First-principles data

At the r²SCAN+U level, BaNiO₈Se₂ in R3̄, no. 148 shows a shear modulus of 34 GPa and a Young's modulus of 84 GPa.

At the r²SCAN+U level, MgO₆Sn₂V in P1̄, no. 2 shows a shear modulus of 34 GPa and a Young's modulus of 84 GPa.

At the DFT (r2SCAN) level, CuBe2P2N5 in C2 shows a shear modulus of 147 GPa and a Young's modulus of 359 GPa.

According to DFT (r2SCAN), ordered Ge₀.₅Si₀.₅O₂ in I4̄, no. 82 has a shear modulus of 25 GPa and a Young's modulus of 58 GPa.

At the DFT (r2SCAN) level, BiFe₂O in I4₁/amd, no. 141 shows a shear modulus of 26 GPa and a Young's modulus of 71 GPa.

According to r²SCAN+rVV10, CdSe₂TeZn₂ in Cmc2₁, no. 36 has a shear modulus of 22 GPa and a Young's modulus of 58 GPa.

At the r²SCAN+rVV10 level, Cd₂ClP in P4̄m2, no. 115 shows a shear modulus of 14 GPa and a Young's modulus of 37 GPa.

According to r²SCAN+rVV10, CsF₁₃Zr₃ in P3̄m1, no. 164 has a shear modulus of 25 GPa and a Young's modulus of 64.2 GPa.

At the r²SCAN+U level, F₃Fe in Pm3̄m, no. 221 shows a shear modulus of 52 GPa and a Young's modulus of 136 GPa.

At the DFT (r2SCAN) level, Mn3Te4 in Fd-3m shows a shear modulus of 11 GPa and a Young's modulus of 32 GPa.

At the r²SCAN+U level, NdCu3Fe4O12 in Im-3 shows a shear modulus of 104 GPa and a Young's modulus of 268 GPa.

At the r²SCAN+rVV10 level, ordered K₀.₂₅Na₀.₇₅CrTe₂ in R3̄m, no. 166 shows a shear modulus of 27 GPa and a Young's modulus of 68 GPa.